* BeZn2Se2Te in P3m1, neutral Zn-on-Te antisite defect, calculated in a cell of 24 atoms: HSE06 theoretical widest band gap in the vicinity of the Fermi level 1.837 eV
* ordered CdSe0.125Te0.875 in P3m1, Te-site Bi (site 1 of 7), 1 out of 21: r²SCAN0 theoretical widest band gap in the vicinity of the Fermi level 0.952 eV, theoretical energy of the lowest unoccupied state relative to the highest occupied state 0.000 eV
* Y6Al2C(111) slab in Fm-3m, t_film = 16.6 Å: HSE06 (remark: doubtful: it includes the strain energy of another functional's geometry) γ_surf 1.04 J/m2
* Mg2Cu3Ga in P6_3/mmc: HSE06 N(E) within ~0.4 eV of EF 0.230 states/eV per atom
* Rh4Ni5(100) slab in I4/mmm, t_film = 3.9 Å: HSE06 largest atomic spin magnetic moment 1.276 μ_B
* Fe2Rh6B in Fm-3m: PBEsol lowest zone-center optical phonon frequency (negative if imaginary) 84.54 cm^-1
* CoNiCu2 in R3m, (11-20) surface, 6.2 Å film: PBEsol γ_surf 2.34 J/m2
* ordered Mg0.25Zn0.75O in Cmcm: PBEsol formation enthalpy -1.74 eV/atom
* Cd2ZnS2Se in R3, Se-site I (next to 4 Cd), 1 out of 4: PBEsol substitutional energy 1.18 eV
* HfPdCu in P4/mmm, (110) surface, 7.1 Å film: r²SCAN+SOC (remark: doubtful: it includes the strain energy of another functional's geometry) γ_surf 1.71 J/m2
* SrMgZnGa2(100) slab in I-4m2, t_film = 6.5 Å: HSE06 work function Φ 3.47 eV
* ordered Zr1.5Ti1.5Au in Pmm2, neutral missing Au atom (site 1 of 2), 32-atom cell, chemical potentials of the pure elements: r²SCAN+SOC (remark: doubtful: it includes the strain energy of another functional's geometry) formation energy E_f 4.51 eV